A neutral native hafnium interstitial in Hf2ZrS4Se2 (space group P3m1) (36 atoms/cell) was studied in SCAN+rVV10, where its theoretical ε(lowest unoccupied) − ε(highest occupied) equals 0.000 eV.
Within HSE06, an arsenic substitutional on sulfur (site 3 of 4) in ordered Hg0.25Zn0.75S (space group Pm) (on 1 of 16 sublattice sites) is found to have a theoretical ε(lowest unoccupied) − ε(highest occupied) of 0.000 eV.
ordered InAs0.5Sb0.5 (space group I-42d) was studied in GAM, where its heat of formation equals -0.08 eV atom⁻¹.
a Ti2VGe2(100) slab (space group P4/mbm) (9.8 Å thick) was studied in PBEsol, where its magnetic moment equals 0.24 μ_B/atom.
Within HSE06, WRh2 (space group Fmmm) is found to have a theoretical energy gap of 0.00 eV.
LaAs2 (space group P2_1/c) was studied in HSE06, where its theoretical smallest valence-to-conduction band gap at the same k-point equals 1.220 eV.
Ba3Lu2O5Te (space group P4/mmm) was studied in MACE-MPA-0 (machine-learned potential), where its average volume per atom equals 20.8 Å³/atom.
Within PBEsol, a 2D slab of ordered GaTe0.25Se0.25S0.5 (remark: doubtful) is found to have a valence band maximum below the vacuum level of 5.57 eV.
Within r²SCAN, a SrBeAsH(11-20) slab (space group P3m1) (9.9 Å thick) is found to have a specific surface energy of 0.82 J/m².
Within r2SCAN+rVV10, a VCr3(001) slab (space group Cmcm) (4.0 Å thick) is found to have a specific surface energy of 3.69 J/m².
Within r2SCAN+rVV10, a Rh4CoNi5(100) slab (space group C2/m) (19.1 Å thick) is found to have a mean density of states in a window of roughly ±0.2 eV centred on EF of 0.896 states/eV per atom, a spin polarisation of the electronic states near the Fermi level of -56.00 % and a largest local magnetic moment (spin contribution) of 2.217 Bohr magnetons.
Within HISS, a TiWB2(010) slab (space group Pmc2_1) (4.5 Å thick) is found to have a work function Φ of 4.58 eV.
Within PBEsol, a bismuth substitutional on strontium (12-fold site) in Ruddlesden–Popper Sr3Ti2O7 (space group I4/mmm) (on 1 of 6 sublattice sites) (remark: doubtful: the moment doesn't fit the electron count, so bands are partly filled on this k-mesh) is found to have a net spin magnetization integrated over the cell of 0.697 Bohr magnetons and a largest local magnetic moment (spin contribution) of 0.153 Bohr magnetons.
BaCuCrTeS2 (space group P2_1/m) was studied in PBE0, where its theoretical energy gap equals 1.79 eV.
Within HSE06, a Ni7As2Te(100) slab (space group I4/mmm) (3.8 Å thick) is found to have a theoretical energy gap of 0.00 eV.
A germanium substitutional on oxygen in delafossite CuInO2 (space group R-3m) (on 1 of 26 sublattice sites) was studied in HSE06, where its theoretical widest band gap in the vicinity of the Fermi level equals 1.266 eV, its theoretical ε(lowest unoccupied) − ε(highest occupied) equals 1.266 eV, its net spin magnetization integrated over the cell equals 2 Bohr magnetons and its largest local magnetic moment (spin contribution) equals 0.308 Bohr magnetons.
Within HSE06, a (0001) film of Co2Si3 (about 9 Å thick, with Ge for the outermost Si) is found to have a mean density of states in a window of roughly ±0.2 eV centred on EF of 0.420 states/eV per atom.
GaAl6P6Sb (space group Cm) was studied in r²SCAN, where its theoretical ε(lowest unoccupied) − ε(highest occupied) equals 0.117 eV.
SnHgS2 (space group R-3m) was studied in r²SCAN, where its theoretical energy gap equals 0.31 eV.
Within r2SCAN+rVV10, a chromium substitutional on germanium in Cu2ZnGeTe4 (space group I-4) (on 1 of 4 sublattice sites) (remark: doubtful: it includes the strain energy of another functional's geometry) is found to have an energy of substitution of 0.14 eV.
Au9Cu8Ag (space group C2/m) (close pair) was studied in r²SCAN, where its minimum Ag–Ag separation equals 2.685 angstrom.
Within LDA, a neutral vacancy on the selenium sublattice in Cd2GeSe4 (space group I-42m) (35-atom supercell, elemental reference states) is found to have an E_f of 1.80 eV.
Within r²SCAN, a neutral iron antisite on the rhodium site in Nb6FeRh (space group Pm-3) (32-atom supercell, elemental reference states) is found to have an E_f of 1.66 eV.
a Cs2CuAuCl2Br4(100) slab (space group I4/mmm) (3.7 Å thick) was studied in PBEsol, where its specific surface energy equals 0.17 J/m².